We ran r2SCAN on Ba₂PbB₆O₁₂ (space group R3̄c) (T/K = 300) and found that its upper cut-off frequency enclosing 90% of the integrated spectral thermal conductivity κ(ω) for 100 nm grains is 127 cm-1.
We ran r2SCAN on La(H2PO2)3 (space group P-1) (at 300 K) and found that its upper cut-off frequency enclosing 90% of the integrated spectral thermal conductivity κ(ω) for 100 nm grains is 120 cm-1.
We ran r2SCAN on La₂P₄O₁₃ (space group C2/c) (T/K = 300) and found that its upper cut-off frequency enclosing 90% of the integrated spectral thermal conductivity κ(ω) for 100 nm grains is 171 cm-1.
We ran r2SCAN on CdP₂O₆ (space group C2/c) (T/K = 300) and found that its upper cut-off frequency enclosing 90% of the integrated spectral thermal conductivity κ(ω) for 100 nm grains is 216 cm-1.
When Ba₅B₄O₁₀F₂ (space group C2/c) (T/K = 300) is calculated with r2SCAN, the upper cut-off frequency enclosing 90% of the integrated spectral thermal conductivity κ(ω) for 100 nm grains is 164 cm-1.
When orthorhombic VO(SO₄) (T/K = 600) is calculated with r2SCAN+U, the upper cut-off frequency enclosing 50% of the integrated spectral thermal conductivity κ(ω) for 100 nm grains is 98 cm-1 and the upper cut-off frequency enclosing 90% of the integrated spectral thermal conductivity κ(ω) for 100 nm grains is 928 cm-1.
When Ca₃Ga₂Si₃O₁₂ garnet (T/K = 300) is calculated with r2SCAN, the upper cut-off frequency enclosing 50% of the integrated spectral thermal conductivity κ(ω) for 100 nm grains is 105 cm-1 and the upper cut-off frequency enclosing 90% of the integrated spectral thermal conductivity κ(ω) for 100 nm grains is 256 cm-1.
When ZnSeO4·H2O (space group C2/c) (at 300 K) is calculated with r2SCAN, the upper cut-off frequency enclosing 90% of the integrated spectral thermal conductivity κ(ω) for 100 nm grains is 171 cm-1.
When Ta3W(PO4)6 (space group R3) (at 300 K) is calculated with r2SCAN+U, the upper cut-off frequency enclosing 90% of the integrated spectral thermal conductivity κ(ω) for 100 nm grains is 147 cm-1.
We ran r2SCAN on Rb₃Ta(O₂)₄ (space group I4̄2m) (T/K = 300) and found that its upper cut-off frequency enclosing 90% of the integrated spectral thermal conductivity κ(ω) for 100 nm grains is 132 cm-1.
We ran r2SCAN on CsCa(CO₃)F (space group P6̄2m) (T/K = 300) and found that its upper cut-off frequency enclosing 50% of the integrated spectral thermal conductivity κ(ω) for 100 nm grains is 69 cm-1.
We ran r2SCAN on CaB₅O₇F₃ (space group Cmc2₁) (T/K = 600) and found that its upper cut-off frequency enclosing 50% of the integrated spectral thermal conductivity κ(ω) for 100 nm grains is 95 cm-1 and its upper cut-off frequency enclosing 90% of the integrated spectral thermal conductivity κ(ω) for 100 nm grains is 720 cm-1.
When Y₃Fe₂Al₃O₁₂ (space group Ia3̄d) (T/K = 300) is calculated with r2SCAN+U, the upper cut-off frequency enclosing 50% of the integrated spectral thermal conductivity κ(ω) for 100 nm grains is 72 cm-1 and the upper cut-off frequency enclosing 90% of the integrated spectral thermal conductivity κ(ω) for 100 nm grains is 229 cm-1.
We ran r2SCAN+U on CrP₃O₉ (space group P2₁/c) (T/K = 600) and found that its upper cut-off frequency enclosing 50% of the integrated spectral thermal conductivity κ(ω) for 100 nm grains is 77 cm-1 and its upper cut-off frequency enclosing 90% of the integrated spectral thermal conductivity κ(ω) for 100 nm grains is 347 cm-1.
When La₂MgMnO₆ (space group R3̄) (T/K = 300) is calculated with r2SCAN+U, the upper cut-off frequency enclosing 50% of the integrated spectral thermal conductivity κ(ω) for 100 nm grains is 105 cm-1 and the upper cut-off frequency enclosing 90% of the integrated spectral thermal conductivity κ(ω) for 100 nm grains is 417 cm-1.
We ran r2SCAN on CaMg₃(CO₃)₄ (space group R32) (T/K = 300) and found that its upper cut-off frequency enclosing 50% of the integrated spectral thermal conductivity κ(ω) for 100 nm grains is 114 cm-1 and its upper cut-off frequency enclosing 90% of the integrated spectral thermal conductivity κ(ω) for 100 nm grains is 248 cm-1.
When CuInO(PO₄) (space group Pnma) (T/K = 600) is calculated with r2SCAN, the upper cut-off frequency enclosing 50% of the integrated spectral thermal conductivity κ(ω) for 100 nm grains is 66 cm-1.
We ran r2SCAN on Ge₃Sb₄O₁₂ (space group I4̄3d) (T/K = 300) and found that its upper cut-off frequency enclosing 50% of the integrated spectral thermal conductivity κ(ω) for 100 nm grains is 39 cm-1 and its upper cut-off frequency enclosing 90% of the integrated spectral thermal conductivity κ(ω) for 100 nm grains is 142 cm-1.
We ran r2SCAN+rVV10 on KAlH₄P₄O₁₄ (space group P1̄) (T/K = 300) and found that its upper cut-off frequency enclosing 90% of the integrated spectral thermal conductivity κ(ω) for 100 nm grains is 318 cm-1.
We ran r2SCAN on Ni2W(CN)8 (space group I4/mcm) (at 300 K) and found that its upper cut-off frequency enclosing 50% of the integrated spectral thermal conductivity κ(ω) for 100 nm grains is 74 cm-1 and its upper cut-off frequency enclosing 90% of the integrated spectral thermal conductivity κ(ω) for 100 nm grains is 308 cm-1.
When AgSn4(PO4)6 (space group P-1) (at 300 K) is calculated with r2SCAN, the upper cut-off frequency enclosing 90% of the integrated spectral thermal conductivity κ(ω) for 100 nm grains is 189 cm-1.
When LuNbO₄ (space group C2/m) (T/K = 300) is calculated with r2SCAN, the upper cut-off frequency enclosing 50% of the integrated spectral thermal conductivity κ(ω) for 100 nm grains is 89 cm-1 and the upper cut-off frequency enclosing 90% of the integrated spectral thermal conductivity κ(ω) for 100 nm grains is 398 cm-1.
When MnFe₂Sb₂(PO₄)₆ (space group R3̄) (T/K = 300) is calculated with r2SCAN+U, the upper cut-off frequency enclosing 50% of the integrated spectral thermal conductivity κ(ω) for 100 nm grains is 93 cm-1.
We ran r2SCAN+U on Dy2Co(SO4)2(TeO3)2 (space group P-1) (at 300 K) and found that its upper cut-off frequency enclosing 90% of the integrated spectral thermal conductivity κ(ω) for 100 nm grains is 202 cm-1.